DFT results

1. H transfer to the surface, SiH₂OC(CF₃)(CHC(CF₃)(O))* → SiHOC(CF₃)(CHC(CF₃)(O))* + H*, on Ir(111): RPBE//rev-vdW-DF2 (remark: a pose with a barely broken bond is lower; no saddle was found on the path) Ea along the proposed path (from the adsorbed reactant) 0.00 eV